DFT results

crystal & system & theory & remark & adsorption energy difference from the bare surface (positive if weaker) [eV] \\
\hline
NH2 adsorbed on Ir(211) precovered with 1.6 hfac per nm² & 1.82 nm² cell, hfac: hexafluoroacetylacetonate & optB88-vdW//rev-vdW-DF2 & the same calculation in rev-vdW-DF2 missed its lab check on clean surfaces; the clean surface's cell may differ in width & -0.09 \\
Ru(Me-amd)2(CO)2 adsorbed on Ru(0001) precovered with 5.0 CH3 per nm² & 1.59 nm² cell, Me-amd: N,N'-dimethylacetamidinate & r²SCAN+rVV10//rev-vdW-DF2 & the same calculation in rev-vdW-DF2 missed its lab check on clean surfaces; it binds differently on the clean surface & 2.89 \\
Ru(CO)4 on CH3-covered, Al-terminated RuAl(100) (CH3 coverage 5.6 nm⁻²) & 1.07 nm² surface supercell & rev-vdW-DF2 & this method missed its lab check on clean surfaces; the layer rearranges into a higher form than its reference, and a lower one may exist; it may split as it lands & 1.30 \\
SiH2Cl2 adsorbed on a Ni/Si-terminated NiSi(111) slab already carrying 1.3 iPr-amd per nm² & 1.54 nm² cell, iPr-amd: N,N'-diisopropylacetamidinate & r²SCAN+rVV10//rev-vdW-DF2 & the same calculation in rev-vdW-DF2 missed its lab check on clean surfaces; the clean surface's cell may differ in width & -0.13 \\